## the second transition state in the aqueous cleavage of the Si-N bond of SiF3-N(SiH3)2 (a cluster model of silicon nitride) by HF, 2 further explicit waters, etchant at 1 mol/L, associative path; at this point: 2 H transfers
B3LYP-D4/C-PCM results
r(Si–N_leaving): 1.805 Å
magnitude of the imaginary frequency ν‡: 1026 cm-1

## ligand-exchange channel of the gas-phase Hf(CH3O)4 + SiH3N(CH3)2 reaction leading to Hf(N(CH3)2)(CH3O)3 + SiH3OCH3
ωB97X-D3(BJ) results
d(Hf–N) of the new bond in the first product: 2.04 Å
MBO(Hf–N) for the new bond in the first product: 0.99
Hirshfeld atomic charge of hafnium in product 1: 0.83 e
new Si–O bond length in the second product: 1.65 Å
Mayer bond order of the second product's new silicon–oxygen bond: 1.13
charge on the silicon centre in the second product by Hirshfeld partitioning: 0.38 e

## Sn-doped Ru(0001)/bcc Ta(110) coincidence interface, most strongly compressed Ru site, area per solute 0.76 nm², surface cells matched 6:5, θ = 19.5°, ε(Ta) = 0.2% and -1.8%
r²SCAN results
remark: not checked against measurements; an idealized interface, with no sites tried inside the Ta
energy of the segregated solute minus that of the solute on a substitutional site in bulk Ru: -0.07 eV

## C diffusion along the Σ9 (221)[1-10] symmetric tilt grain boundary in fcc Ag
GGA-PBEsol results
remark: the same calculation in r2SCAN missed its lab check
activation enthalpy of diffusion in the [1-10] direction, including any defect formation enthalpy: 0.26 eV
activation enthalpy of diffusion in the [11-4] direction, including any defect formation enthalpy: 0.89 eV
activation energy in the easiest direction minus the bulk value: -0.68 eV
lowest grain-boundary diffusion activation energy relative to bulk, including the segregation energy: -1.09 eV

## Hf(NMe2)4 adsorbed on hydroxylated monoclinic ZrO2(001), with 7.5 bridging OH per nm², adsorbed without dissociation, 0.93/nm²
RPBE-D3//r2SCAN+rVV10 results
remark: not checked against measurements; at best metastable, as a reacted form is lower in r2SCAN+rVV10
E_ads (negative for stable adsorption): -1.55 eV

## Hf-doped wurtzite Zn0.67Mg0.33O with Hf on 4.17% of cation sites and charge-compensating vacancies on 4.17% of cation sites, zero stress, single Zn28Mg16Hf2O48 SQS, homogeneous polarization switching via the nonpolar h-BN-like phase
LDA results
remark: not checked against measurements
energy barrier to polarisation reversal, ΔEb: 21.0 meV per formula unit
total energy change on polarization reversal with the dopant configuration frozen: -0.2 meV per formula unit
switched charge density along c divided by two (Ps): 67.6 μC/cm2

## the reaction RhCl(PF3)2* + B* → Rh(PF3)2* + BCl* on Rh(100)
r2SCAN+rVV10//rev-vdW-DF2 results
remark: the same calculation in rev-vdW-DF2 missed its lab check; a bond is so stretched that an adsorbate may be little more than its pieces; the barrier may be far too high, as the path may not begin at the reactant's lowest pose
barrier height from the separately adsorbed reactants: 1.17 eV

## TS of the protolysis GeH4(g) + PH3(g) → GeH3PH2(g) + H2(g), via the spin-singlet route
ωB97X-D3(BJ) results
H–H bond-forming distance: 1.12 Å
H-H Mayer bond order (forming bond): 0.33

## GaSb (F-43m), silicon on the gallium sublattice at the Ga-core 90° Shockley partial dislocation, Burgers vector 1/6⟨112⟩, line along ⟨110⟩, glide plane (111), core structure: glide set, with the double-period reconstruction, one defect per 17.3 Å of line
r²SCAN results
distance between Si and its closest neighboring atom at the core, charge +1: 2.50 Å
Löwdin atomic charge of Si at the dislocation core (defect charge state +1): 0.02 e
core-centre distance of the minimum-energy site, charge +1: 0.9 Å
ΔV/V (Voronoi) of its most favorable site in the clean core (q = +1): -4.4 %

## reaction Mo(CH2CHCH2)Cp(CO)2* → Mo(CH2CHCH2)Cp(CO)* + CO* on Mo(111)
harmonic transition-state theory on optB88-vdW//rev-vdW-DF2 results
remark: the same calculation in rev-vdW-DF2 missed its lab check on barriers; an adsorbate's ring lies on the surface, and has nearly left its metal
log10 of the reverse rate constant in s⁻¹ at 300 °C, per site at unit coverages: 4.5

## low-density amorphous structure of InGaZnO4 at 5.53 grams per cubic centimetre, O atom (bonded to 3 In and 1 Zn; 3.16 Å from the defect) at an O vacancy holding two H (charge 0; as two H on metals; the missing O was bonded to 3 In and 1 Ga; nearest metals Ga at 1.9 Å, In at 2.3 Å, In at 2.4 Å, In at 2.8 Å and Zn at 3.3 Å)
r²SCAN results
remark: not checked against measurements; a learned potential made the glass; includes a lasting rearrangement of the glass; with the core hole its sign may differ
initial-state contribution to the O 1s binding energy shift from the average over O atoms in the defect-free film: -0.41 eV
O 1s binding energy shift in the initial-state approximation, relative to the same atom without the defect: -0.07 eV

## ferroelectric orthorhombic HfO2, N_{O}–N_{O} pair, charge +1, spin 1/2, on the O site with 3 Hf at a mean 2.10 Å and the O site with 3 Hf at a mean 2.10 Å, about C1 symmetry, nucleus: Hf with 6 O at 2.04 to 2.25 Å and 1 N at 2.35 Å, 3.2 Å from the atom with the most spin
HSE06 results
remark: the electron may be partly the host's own; the isotropic part lacks core polarization
Hf-177 isotropic HFCC: 78.6 MHz
axial part (A∥ − A_iso)/2 of the ¹⁷⁷Hf hyperfine tensor: 5.54 MHz

## RuAl(110) with 4.0 F per nm² on its terrace, etch step *RuF3 + *F → RuF4(g) (the Ru is an adatom, and takes F from the terrace), 1.00 nm² cell
r2SCAN+rVV10 results
remark: not checked against measurements; a structure isn't fully relaxed; r2SCAN+rVV10's magnetism here may be an artefact
reaction energy to the adsorbed product in its lowest form found: 0.15 eV

## amorphous InGaZnO_x (In/Ga/Zn molar ratio 2/3/1), In atom (bonded to 7 O; to 6 O without the defect; 3.23 Å from the defect) at interstitial H (charge -1; as a hydroxyl; nearest metals Ga at 2.5 Å, In at 2.6 Å, In at 2.7 Å, In at 3.0 Å and In at 3.2 Å)
r²SCAN results
remark: not checked against measurements; a learned potential made the glass; it may ionize in a larger cell; metals trap two of the electrons, and in HSE06 such forms are almost never as stable as charge +1; without the cell's charged background, about 0.2 eV higher per unit of positive charge; with the core hole its sign may differ
initial-state contribution to the In 1s binding energy shift from the average over In atoms in the defect-free film: 0.33 eV
In 1s binding energy shift in the initial-state approximation, relative to the same atom without the defect: 0.10 eV

## 6-atom Nb nucleus on an Ir(111) substrate, lowest total energy among the structures sampled, no cluster-surface reaction
GGA-PBEsol results
remark: the same calculation in r2SCAN+rVV10 missed its lab check; the program warned about an electronic state
average binding energy per atom of the supported cluster, free-atom reference (positive = bound): 7.52 eV

## α-cristobalite SiO2(101) slab with 4.9 single Si–OH groups per square nanometer of surface, reaction Zr-O-H* + LaCp3 → Zr-O-La(C5H5)2* + CpH (next cycle's ligand exchange; following O-H* + ZrCl4 → O-ZrCl3* + HCl and then O-ZrCl3* + H2O → O-ZrCl2(OH)* + HCl and then O-ZrCl2(OH)* + H2O → O-ZrCl(OH)2* + HCl and then O-ZrCl(OH)2* + H2O → O-Zr(OH)3* + HCl; the grafted Zr is bonded to one O and one OH of the surface), 1.63 nm² supercell
transition-state theory on rev-vdW-DF2//r2SCAN+rVV10 results
remark: r2SCAN+rVV10 missed its lab check on barriers; the products lie above the transition state
log10 of the rate constant (s⁻¹) for reaction from the adsorbed state at 100 °C: 7.0
log10 of the rate constant (s⁻¹) for reaction from the adsorbed state at 200 °C: 8.3
log10 of the rate constant (s⁻¹) for reaction from the adsorbed state at 300 °C: 9.1
log10 of the rate constant (s⁻¹) for reaction from the adsorbed state at 400 °C: 9.7